{"formula": "dissociation of adsorbed C6H6 into adsorbed cyclo[CCHCHCHCHCH] and adsorbed H on Ru(10-15)", "xc": "r²SCAN+rVV10//rev-vdW-DF2", "remark": "not checked against measurements", "reaction energy (each species adsorbed separately) [eV]": -0.39}
{"formula": "bimolecular surface reaction of IrCl(CO)3 and AlH3 adsorbates to Ir(CO)3 and AlH3Cl adsorbates on the (111) face of iridium", "xc": "optB88-vdW//rev-vdW-DF2", "remark": "this method puts whole depositions too far uphill; a bond is so stretched that an adsorbate may be little more than its pieces", "reaction energy (each species adsorbed separately) [eV]": -1.19}
{"formula": "loss of one H atom from adsorbed AlH2F to the Rh(111) surface, leaving AlHF* and H*", "xc": "rev-vdW-DF2", "remark": "this method puts whole depositions too far uphill; a bond is so stretched that an adsorbate may be little more than its pieces", "reaction energy (each species adsorbed separately) [eV]": -0.07}
{"formula": "methylated amorphous SiO2 (a model of SiOCH), with 2.8 Si-CH3 and 1.4 OH per nm²", "case": "reaction O-H* + Hf(NMe2)4 → O-Hf(NMe2)3* + HNMe2 (Hf(NMe2)4 = tetrakis(dimethylamido)hafnium) at a full inhibitor layer of acetic acid (bound by AcOH + OH* → C2H3O2* + H2O; 0.7 per nm²), 1.45 nm² cell", "xc": "r²SCAN+rVV10", "remark": "not checked against measurements; one patch of a glass that a learned potential made; the slab may have a lower form", "reaction energy (from the separated reactants to the adsorbed products) [eV]": -1.51, "reaction energy (from the separated reactants to the separated products) [eV]": -0.75}
{"formula": "clean (110) facet of Mo", "case": "reaction FC6H4NH2 → C6H5FN* + H* (by N-H scission), 1.12 nm² supercell", "xc": "rev-vdW-DF2//r²SCAN+rVV10", "remark": "not checked against measurements", "reaction energy (from the separated reactants to the adsorbed products, with the surface annealed) [eV]": -3.43}
{"formula": "reaction Rh(acac)(CO)2* → Rh(CH3C(O)CC(CH3)O)(CO)2* + H* on Al/Rh-terminated RhAl(110)", "case": "acac: acetylacetonate", "xc": "r²SCAN+rVV10//rev-vdW-DF2", "remark": "this method puts whole depositions too far uphill", "reaction energy (each species adsorbed separately) [eV]": -0.24}
{"formula": "loss of one O atom from adsorbed CH3C(N)(O)N to the Cu(111) surface, leaving CH3C(N)N* and O*", "xc": "RPBE//rev-vdW-DF2", "remark": "not checked against measurements", "reaction energy (each species adsorbed separately) [eV]": -1.21}
{"formula": "reaction Si(CH3)(OCH(CH2N(CH3)2)(CH3))* → dmap* + SiCH3* on Ni(111)", "case": "dmap: 1-dimethylamino-2-propoxide", "xc": "rev-vdW-DF2", "remark": "not checked against measurements", "reaction energy (each species adsorbed separately) [eV]": 0.11}